monoclinic Sr2TlTaO6 (#12)
functional: PBEsol
θD from elastic constants: 352.1 K

monoclinic K2RbSc3Se6 (#8)
functional: PBEsol
θD from elastic constants: 277.8 K

tetragonal CsRbCa2Bi2 (#99)
functional: BLYP
θD from elastic constants: 123.8 K

trigonal NaIrS2 (#164)
functional: GAM
θD from elastic constants: 308.7 K

Ga2TaBiO8 (Cmmm)
functional: PBEsol
θD from elastic constants: 492.8 K

orthorhombic PbGeSi4 (#44)
functional: r2SCAN
θD from elastic constants: 381.8 K

rhombohedral InAl3O6 (#148)
functional: PBEsol
θD from elastic constants: 721.8 K

In3B2As5 (Imm2)
functional: PBEsol
θD from elastic constants: 319.9 K

AgAlSiTe4 (I-4)
functional: PBEsol
θD from elastic constants: 202.1 K

rhombohedral MgGa2SnO6 (#146)
functional: PBEsol
θD from elastic constants: 567.2 K

MoPt2Zn (P4/mmm)
functional: PBEsol
θD from elastic constants: 358.8 K

monoclinic MgCd3S2Se2 (#6)
functional: HSE06
θD from elastic constants: 221.9 K